Computed values

Formula	Space group	Case	Theory	Remark	Result
hexagonal molybdenum ditelluride	-	Pd substitutional on Mo (PdMo)	r2SCAN+rVV10	this charge state isn't settled	Bader charge of the Pd atom in charge state 0 -0.21 e; Bader charge of the Pd atom in charge state -1 -0.22 e; Bader charge of the Pd atom in charge state -2 -0.24 e
cubic La2O3	Ia-3	Pd on La's site, on the 8a site with 6 O neighbours at a mean 2.45 Å	r2SCAN	-	Bader charge of the Pd atom in charge state +2 1.55 e; Bader charge of the Pd atom in charge state +1 1.42 e; Bader charge of the Pd atom in charge state 0 1.18 e; Bader charge of the Pd atom in charge state -2 0.41 e; Bader charge of the Pd atom in charge state -3 -0.07 e
rhombohedral antimony(III) telluride	-	Pd substitutional on Sb (PdSb)	r2SCAN+rVV10	-	Bader charge of the Pd atom in charge state -1 -0.07 e; Bader charge of the Pd atom in charge state -3 -0.29 e
rhombohedral BaTiO3	R3m	Pd on Ba's site	r2SCAN	-	Bader charge of the Pd atom in charge state +2 1.38 e; Bader charge of the Pd atom in charge state +1 1.13 e; Bader charge of the Pd atom in charge state 0 0.84 e; Bader charge of the Pd atom in charge state -1 0.65 e; Bader charge of the Pd atom in charge state -2 0.29 e